compound, system, theory, remark, result
coloradoite (mercuric telluride), uniaxial strain ε = +1.6% along [001], MACE-MPA-0+D3(BJ) (machine-learned potential), -, "energy relative to the unstrained cell 0.551 meV/atom; uniaxial stress, positive in tension 0.321 GPa"
rutile molybdenum(IV) oxide, -, DFT (LDA), doubtful: it includes the strain energy of another functional's geometry, energy relative to the Fd-3m structure -150.6 meV/atom